Computed values

Calculations on Ca3AsP (space group P21/c) with r2SCAN+rVV10 yield an n-type DOS effective mass of 0.60 m0, a N_c at 300 K of 1.2e+19 per cm³, an energy separation between the two lowest conduction bands of 0.14 eV, a m_h* of 1.0 m0, a hole density-of-states effective mass of 1.9 m0 and a N_V (300 K) of 6.4e+19 per cm³.